r²SCAN with semicore states gives an In atom (bonded to 6 O at 2.12 to 2.29 Å) in a-In-Ga-O (cation ratio In:Ga = 1:2) (quenched, defect-free, sample ID 2) (remark: such values missed their lab check, which had only other elements; a learned potential made the glass) a ¹¹⁵In quadrupolar coupling constant C_Q of 222 MHz. ωB97M-V//ωB97X-D3(BJ) gives gaseous BiF3 (name: bismuth trifluoride) a F 2p character of the orbital vacated on vertical ionization of 64 %, a Bi 6s character of the orbital vacated on vertical ionization of 21 %, a Bi 6p character of the orbital vacated on vertical ionization of 13 % and a root-mean-square radius of the orbital emptied on vertical ionisation of 1.9 Å. PBE0-D3(BJ) on r²SCAN+rVV10 geometries gives the reaction Si-CH3 + H2 → Si-H + CH4 of one molecule with one Si-CH3 bond in methyl-terminated OSG (SiCOH) with Me/Si ≈ 0.33 (Si30C10O55H30 cell) (scission of one 1.83 Å bond chosen for its low-lying transition state, with 3 O and 1 C around the attacked silicon and 3 H and 1 Si around the leaving carbon, whose other bonds lie 107°, 112° and 113° from it) (remark: not checked against measurements; the glass is a bond-switching model) an E(pre-reaction complex) − E(empty glass) − E(free molecule) of -0.11 eV. HSE06 on r²SCAN geometries gives an In atom (neighbours O at 2.12, 2.12, 2.16, 2.17 and 2.19 Å; nearest metal Zn at 2.99 Å; 4.8 Å from the defect) at an O vacancy (charge +1; the missing O was bonded to 3 In and 1 Zn; nearest metals Zn at 1.8 Å, In at 2.1 Å, In at 2.1 Å, In at 2.9 Å and In at 3.1 Å) in a-In-Zn-O (cation ratio In:Zn = 1:1) (remark: a learned potential made the glass; it may ionize in a larger cell; this form is never the stable one in HSE06) a s-like net spin within the atom's PAW radius of 0.002 electrons, a p contribution to the atom's net spin in its projector augmented-wave (PAW) sphere of 0.001 electrons and a d-orbital spin population in the atom's PAW sphere of 0.000 electrons.